- Cl2 H4 Lu1 S4 Y1 (Pm, no. 6): HSE06 (remark: doubtful: it includes the strain energy of another functional's geometry) ΔE$_{mix}$ vs. P21/m LuH$_2$S$_2$Cl and P21/m YH$_2$S$_2$Cl 0.535 meV atom⁻¹